First-principles data

rev-vdW-DF2 gives an adlayer of tmeda on Ni/Si-terminated NiSi(010) (axes b < a < c) (1.73 nm² cell, tmeda: tetramethylethylenediamine) a WF at 2.3 per nm² of 2.65 eV and a mean net charge per adsorbate from Bader analysis, coverage 2.3 per nm² of -0.06 e.
a collision-limit estimate on r²SCAN-D4//PBE0-D3(BJ) predicts that the gas-phase reaction SbCl2(OSiMe3) → SbCl2 + OSiMe3 (remark: not checked against measurements) has a log10 of an upper bound on the high-pressure rate constant in s⁻¹ at 200 °C of -19.9, a log10 of an upper bound on the high-pressure rate constant in s⁻¹ at 300 °C of -13.0 and a log10 of an upper bound on the high-pressure rate constant in s⁻¹ at 400 °C of -8.1.
r²SCAN+rVV10//rev-vdW-DF2 gives the Langmuir–Hinshelwood reaction NH(a) + O(a) → OH(a) + N(a) on the Si-terminated (011) face of PtSi (Miller indices for b < a < c) (remark: not checked against measurements; the surface itself rearranges) a reaction energy relative to isolated adsorbed species, without coadsorbate interactions of 0.21 eV.
optB88-vdW//rev-vdW-DF2 predicts that the reaction Ir(MeCp)(chd)(g) + 9/4 CH3OH(g) → Ir(s) + 6 C2H4(g) + 9/4 CO(g) (chd: 1,3-cyclohexadiene) (remark: this method missed its lab check, putting depositions too far uphill) has a ΔE_elec of reaction of 3.64 eV, a ΔG at 200 °C with each gas at 1 bar of -0.86 eV, a ΔG at 300 °C with each gas at 1 bar of -1.69 eV and a ΔG at 400 °C with each gas at 1 bar of -2.52 eV.
optB88-vdW//r²SCAN+rVV10 gives the reaction N-H* + Ru(EtCp)(dmpd) → N-Ru(EtCp)* + Hdmpd (Ru(EtCp)(dmpd) = (2,4-dimethylpentadienyl)(ethylcyclopentadienyl)ruthenium) at a full inhibitor layer of acetylacetone (enol) (bound by Hacac + NH2* → C5H7O2* + NH3; 3.4 per nm²) on amorphous Si3N4 with surface densities of 4.3 NH2 and 4.3 NH per nm² (1.16 nm² surface unit cell) (remark: not checked against measurements; from a constrained structure, not a true saddle; its edge-sharing tetrahedra may be unusually reactive; one patch of a glass that a learned potential made; other bonds change too; the slab has a lower form) a transition-state energy relative to the separated reactants of 4.93 eV, a barrier height measured from the adsorbed state of 5.87 eV and a change in transition-state energy due to the inhibitor (inhibited − uninhibited, most favorable site on each) of 4.87 eV.
PBEsol ΔSCF on r²SCAN+rVV10 geometries gives a surface Mg atom (bonded to 5 O, and to O of the adsorbate; 0.1 Å above the adsorbate-free surface's top heavy atom; one of 2 alike) beside adsorbed atomic O on bare MgO(100) (coverage 0.71 per nm²) a Mg 2p3/2 chemical shift referenced to the substrate's own Mg 2p3/2 line of 0.81 eV.
CCSD(T)//ωB97X-D3(BJ) predicts that the gas-phase dissociation AlCl2(NMe3) → AlCl2 + NMe3 (remark: not checked against measurements) has an energy required to break the bond at T = 0 K of 1.48 eV.
r²SCAN+rVV10 gives the reaction Ge-O + H2O → Ge-OH + H-O of one molecule with one Ge-O bond in amorphous GeO2 (at one 1.76 Å bond picked as typical, with the attacked Ge bonded to 4 O, and the leaving O to 2 Ge at an angle of 126° to the bond, with the molecule beside it, before it reacts) (remark: a learned potential made the glass; other bonds change too) a net Bader charge of the germanium atom under attack of 2.48 e, a net Bader charge on the departing O of -1.26 e, a net Bader charge on the reacting molecule's O of -1.32 e and a q_Bader(transferred H) of 0.68 e.
one-shot HSE06 on r²SCAN+rVV10 orbitals and geometries predicts that an M-phase (P21/c) HfO2 (111) film with 5 layers of metal ions and vacuum on both sides (uncapped, biaxial strain: -1.5%) (remark: not checked against measurements; the k-mesh can miss a band edge) has an E_vac − E_VBM averaged over both surfaces of 8.04 eV, an electron affinity referenced to the mean vacuum level of the two surfaces of 2.25 eV and a calculated VBM–CBM gap (counting any surface states) of 5.79 eV.
PBE0-D3(BJ)//ωB97X-D3(BJ) gives the gas-phase dissociative electron attachment e⁻ + SnMe3(OSiMe3) → SnMe2(OSiMe3) + CH3⁻ (remark: not checked against measurements) a minimum energy thermochemically required for the reaction at 0 K of 2.94 eV.
PBEsol on r²SCAN+rVV10 geometries gives a shorted MIM capacitor with a wurtzite AlN(0001) dielectric and Ag(110) electrodes (8 cation layers thick, fcc Ag strained to match the film, abrupt interfaces, single domain) (remark: the same calculation in r2SCAN+rVV10 missed its lab check; the electrode is strained by up to 7.0%; an electrode reconstructed; includes any change in the interface's bonding) a Φ_n(P away from electrode) − Φ_n(P toward electrode) of 1.28 eV.
HSE06-D3(BJ)//r²SCAN+rVV10 predicts that the reaction Cl* + H* → HCl(g) (recombinative desorption) at the two atoms of one dimer (Ge-Cl and Ge-H) on otherwise hydrogen-covered Si0.5Ge0.5(001)-(2×1) surface, epitaxially strained to the Si lattice parameter (−2.0%) (surface cell area 2.36 nm²) (remark: r2SCAN+rVV10 missed its lab check on barriers; one random arrangement of the alloy) has an E_act of 1.82 eV, a reverse barrier height with respect to the products in their adsorbed state of 0.05 eV and an overall energy barrier including desorption (largest rise from any state to a later one) of 2.08 eV.
HSE06+rVV10 on r²SCAN+rVV10 geometries predicts that one Ni atom on free-standing monolayer 1H-WS2 with a vacancy of one W and three of its S neighbours (cut from the upper face) (where it lands from above, in a periodic sheet of 77 atoms) has a HOMO level, with the atom-side vacuum level as zero of -5.84 eV and an ε_LUMO relative to E_vac on the atom's side of -5.03 eV.
rev-vdW-DF2 gives the polar Ab Bc configuration of parallel bilayer BN (strain: +2% biaxial, stacking order: bottom → top, anions: uppercase) (remark: not checked against measurements; sensitive to the choice of valence shells) a van der Waals gap (distance between facing atomic planes) of 3.285 Å.
PBE0-D3(BJ)//ωB97X-D3(BJ) gives the gas-phase dissociative ionization e⁻ + W(OMe) → W + OCH3⁺ (rearranged) + 2 e⁻ (remark: not checked against measurements; includes a large, rough spin-orbit shift; a ground state's spin is unsure) a minimum energy thermochemically required for the reaction at 0 K of 10.91 eV.
r²SCAN+rVV10 predicts that the reaction PH3(g) → PH2* + H* (dissociative adsorption; PH2 goes to the Si atom and H to the C atom) at an atom of a step's edge and a top atom bonded to it (bare Si and bare C) on otherwise hydrogen-covered (000-1) face of 4H-SiC with bilayer steps (surface cell area 2.62 nm²) has a d(P–Si) at the TS (bond formed) of 2.35 Å, a d(H–C) at the TS (bond formed) of 1.82 Å, a TS bond length of the P–H bond that is cleaved of 1.56 Å and a lower bound on ν‡ (imaginary mode, absolute value) of 1023 cm⁻¹.